Simulation summary

[PET-MAD-S 1.6 (machine-learned potential)] Ba2TaS2Se2 (I4/mmm, no. 139): elastic stiffness c44 = 20.29 GPa, Poisson's ratio (Voigt–Reuss–Hill average) = 0.278, aggregate compressional wave velocity V_P = 4.085 km s⁻¹, shear sound speed (polycrystalline) = 2.266 km s⁻¹, θ_D from elastic constants = 249.8 K
[PET-OMAD-S (machine-learned potential)] ZrNbCN (P3m1, no. 156): elastic stiffness c44 = 123.0 GPa, Poisson's ratio (Voigt–Reuss–Hill average) = 0.264
[SevenNet-0 (machine-learned potential)] SrMgCu2Zn2 (P-3m1, no. 164): elastic stiffness c44 = 11.19 GPa, Poisson's ratio (Voigt–Reuss–Hill average) = 0.350, aggregate compressional wave velocity V_P = 3.674 km s⁻¹, shear sound speed (polycrystalline) = 1.767 km s⁻¹, θ_D from elastic constants = 217.7 K
[PET-MAD-S 1.6 (machine-learned potential)] La2Ag3CuAl4 (P-4m2, no. 115): elastic stiffness c44 = 34.01 GPa, Poisson's ratio (Voigt–Reuss–Hill average) = 0.323